HSE06 hybrid DFT predicts that interstitial H at the TiC(111)/4H-SiC(000-1) interface (3.05×10¹⁴ per cm²) (remark: the reference site may not be converged; a lone dopant may differ; an idealized interface; the same calculation in r2SCAN failed its lab check on Si and Ge) has a segregation energy (from the interior of 4H-SiC) of -1.96 eV, a segregation energy (from the interior of TiC) of 0.19 eV and a partition energy (inside TiC less inside 4H-SiC) of -2.15 eV.

r2SCAN meta-GGA predicts that the Ir3Si–HfSiO4 interface (remark: a learned potential made the glass; this method failed a lab check: effective work function on HfO₂) has an effective work function of 4.915 eV.